Simulation summary

Within DD-PBE0 on HSE06 geometries, a complex of calcium at the hafnium position and tungsten at the hafnium position in monoclinic HfO<sub>2</sub> (charge -2, spin 1, about C1 symmetry, nucleus: Hf with 7 O at 2.06 to 2.25 Å, 3.41 Å from the atom with the most spin) is found to have a local spin population from Voronoi analysis of 0.004 electrons.
An O atom (bonded to 2 In and 3 Zn; 3.89 Å from the defect) at interstitial H (charge -1; as a hydroxyl; nearest metals Zn at 2.7 Å, In at 2.7 Å, Zn at 2.8 Å, Zn at 3.1 Å and Zn at 3.1 Å) in amorphous oxide of In and Zn in the atomic ratio 1:2 was studied in LAK on r²SCAN geometries (remark: such values missed their lab check; a learned potential made the glass; it may ionize in a larger cell; metals trap two of the electrons, and in HSE06 such forms are almost never as stable as charge +1; includes a lasting rearrangement of the glass), where its ¹⁷O quadrupole coupling constant (C_Q) equals -2.18 MHz.
rocksalt-structured AlN with 4.17% of its cation sites taken by Sr and 4.17% by Ge (zero stress, one Al<sub>44</sub>Sr<sub>2</sub>Ge<sub>2</sub>N<sub>48</sub> special quasirandom structure (SQS)) was studied in DFT-LDA (remark: the same calculation in r2SCAN+rVV10 missed its lab check), where its energy referenced to the wurtzite polymorph equals 310.2 meV per formula unit.
Within ωB97X-D3(BJ), gaseous GeF(hmds)⁻ (doublet, anion of: (bis(trimethylsilyl)amido)fluorogermanium) is found to have a Hirshfeld charge q(Ge) of -0.07 e, a Hirshfeld charge q(F) of -0.33 e, a q<sub>Hirsh</sub>(N(SiMe₃)₂) of -0.60 e, a Ge Hirshfeld spin population of 0.75, a F Hirshfeld spin population of 0.05 and a Hirshfeld spin population on the bis(trimethylsilyl)amido ligand of 0.20.
the surface reaction Al(C<sub>2</sub>H<sub>5</sub>)<sub>3</sub>Br* + ZrBr<sub>3</sub>* → Al(C<sub>2</sub>H<sub>5</sub>)<sub>2</sub>Br* + Zr(C<sub>2</sub>H<sub>5</sub>)Br<sub>3</sub>* on Al-terminated D0_23-ZrAl<sub>3</sub>(110) was studied in optB88-vdW//rev-vdW-DF2 (remark: this method puts whole depositions too far uphill), where its reaction energy E<sub>rxn</sub>, non-interacting separate adsorbates equals -0.92 eV.
Hf at the coincidence-site interface joining Mo(001) to TiN(001) (areal solute density 1/0.79 nm⁻², commensurate 8:9 surface cells, θ = 45°, ε(TiN) = -0.7%, -0.7%) was studied in GGA-PBEsol (remark: the same calculation in r2SCAN missed its lab check; an idealized interface, with no sites tried inside the TiN), where its Rice-Wang strengthening energy per solute atom (positive = strengthening, negative = embrittling), solute remaining on the Mo surface equals 0.27 eV.
Ag diffusion along the Σ11 [1-10] symmetric tilt boundary with a (113) boundary plane in fcc Rh was studied in r²SCAN (remark: this method missed its lab check), where its sum of migration energy along [1-10] and any defect formation energy equals 2.51 eV, its sum of migration energy along [33-2] and any defect formation energy equals 3.29 eV, its minimum activation energy over directions, referenced to bulk diffusion equals -0.95 eV and its ΔQ + E<sub>seg</sub> for the direction of lowest activation energy, with ΔQ = Q<sub>gb</sub> − Q<sub>bulk</sub> equals -1.31 eV.
gaseous CoCp(CO)(NMe3) (name: carbonyl(cyclopentadienyl)(trimethylamine)cobalt) was studied in ωB97M-V//ωB97X-D3(BJ) (remark: not checked against measurements; a ground state's spin is unsure; spin-contaminated), where its EA (adiabatic, anion made up of loosely associated fragments) equals 0.41 eV.
Within PW6B95-D3(BJ)//ωB97X-D3(BJ), the gas-phase protolysis Ti(OH)2Cl2 + H2O → Ti(OH)3Cl + HCl (remark: the same calculation in ωB97M-V missed its lab check on transition metals' reaction enthalpies) is found to have an enthalpy change of the reaction at 298 K of 22.2 kJ/mol.
Within r²SCAN ΔSCF on r²SCAN+rVV10 geometries, a surface Al atom (bonded to 3 N, and to F of the adsorbate; 0.1 Å above the adsorbate-free surface's top heavy atom; one of 2 alike) beside intact adsorbed BF3 on clean AlN(10-10) (adsorbed at a surface density of 1.08 × 10¹⁴ per cm²) (remark: its lab check passed, but had no case like this; its calibration, in a metal, may not carry over; at best metastable, as a reacted form is lower; a bond of the surface opens) is found to have a BE(Al 2p3/2) relative to E<sub>vac</sub> of the surface prior to adsorption (single-line experimental calibration) of 78.25 eV.
a bilayer of GaSe-type GaInTe2 (Te-In-Ga-Te from the bottom) on GaSe-type GaInTe2 (Te-Ga-In-Te from the bottom) in AbbA BccB stacking (stacking sequence read from the bottom up, capital letters denote anions) was studied in rev-vdW-DF2 (remark: not checked against measurements), where its change in electrostatic potential from the bottom vacuum to the top vacuum equals -35.7 mV, its interlayer shear phonon frequency with the layers treated as rigid equals 12.1 1/cm, its interlayer breathing frequency ω<sub>LB</sub> in the rigid-layer model equals 20.8 1/cm and its site-averaged interlayer electrostatic potential difference φ<sub>upper</sub> − φ<sub>lower</sub> equals -37.2 mV.
the reaction Ni(dmap)2(g) + 3/2 [Al(CH3)2Cl]2(g) → NiAl(s) + 1/2 Al(dmap)(CH3)2(g) + 3/2 Al(dmap)Cl2(g) + 5 CH3(g) (dmap: 1-dimethylamino-2-propoxide) was studied in ωB97M-V with measured sublimation enthalpies and rev-vdW-DF2's formation energy of the solid (remark: this method missed its lab check), where its enthalpy of reaction at 298 K equals 4.99 eV.